First-principles data

r²SCAN predicts that tetragonal ScNbAs [P4/nmm, No. 129] has a Nb–Nb nearest-neighbor distance of 2.72 Å, a closest Nb–As contact distance of 2.76 Å and a closest Sc–As contact distance of 2.78 Å. r²SCAN gives hexagonal K₃YTe₂O₉ [P6₃/mmc, No. 194] a closest Te–O contact distance of 1.87 Å, a closest Y–O contact distance of 2.23 Å and a closest K–O contact distance of 2.89 Å. r²SCAN predicts that Ac5Os2O12 [C2/m] has a closest Os–O contact distance of 1.99 Å and a closest Ac–O contact distance of 2.50 Å. r²SCAN predicts that cubic VWMn₄ [F4̄3m, No. 216] has a Mn–Mn nearest-neighbor distance of 2.37 Å, a closest V–Mn contact distance of 2.79 Å and a closest W–Mn contact distance of 2.79 Å. r²SCAN+U gives cubic Ra₆NpO₈ [Fm3̄m, No. 225] a closest Np–O contact distance of 2.29 Å and a closest Ra–O contact distance of 2.81 Å. r²SCAN predicts that MoNi2Pt6 [C2/m] has a closest Mo–Pt contact distance of 2.65 Å, a closest Ni–Pt contact distance of 2.65 Å and a Pt–Pt nearest-neighbor distance of 2.68 Å. r²SCAN predicts that tetragonal Y₂ScPd₅Al₂ [P4/mbm, No. 127] has a closest Pd–Al contact distance of 2.50 Å, a closest Sc–Pd contact distance of 2.85 Å and a closest Y–Al contact distance of 2.87 Å. r²SCAN+rVV10 predicts that K2AgSb [Cmcm] has a closest Ag–Sb contact distance of 2.70 Å and a closest K–Sb contact distance of 3.55 Å. r²SCAN+rVV10 predicts that Nb3PoBr7 [P3m1] has a closest Nb–Br contact distance of 2.56 Å and a closest Nb–Po contact distance of 2.78 Å. r²SCAN gives orthorhombic Mo₂CrSi₆ [C222, No. 21] a closest Cr–Si contact distance of 2.49 Å, a Si–Si nearest-neighbor distance of 2.49 Å and a closest Mo–Si contact distance of 2.53 Å. r²SCAN+rVV10 gives K2PmPuTe4 [P2/m] a closest Pm–Te contact distance of 3.16 Å, a closest Pu–Te contact distance of 3.16 Å and a closest K–Te contact distance of 3.49 Å. r²SCAN predicts that monoclinic Pd₄AgS [C2/c, No. 15] has a closest Pd–S contact distance of 2.29 Å and a closest Pd–Ag contact distance of 2.76 Å. r²SCAN predicts that SrNi2GeP [I4mm] has a closest Ni–P contact distance of 2.25 Å, a closest Ni–Ge contact distance of 2.35 Å and a closest Sr–Ni contact distance of 3.21 Å. r²SCAN gives orthorhombic Ti₄Mn₃Co [Pmmm, No. 47] a closest Ti–Co contact distance of 2.58 Å and a closest Ti–Mn contact distance of 2.59 Å. r²SCAN predicts that La6RuIr2 [P21/c] has a closest La–Ru contact distance of 2.75 Å and a closest La–Ir contact distance of 2.86 Å. r²SCAN+rVV10 predicts that triclinic C₁₆H₁₆N₂OS [P1̄, No. 2] has a closest H–N contact distance of 1.02 Å, a closest C–H contact distance of 1.08 Å, a closest C–O contact distance of 1.23 Å, a closest C–N contact distance of 1.34 Å, a C–C nearest-neighbor distance of 1.39 Å and a closest C–S contact distance of 1.67 Å.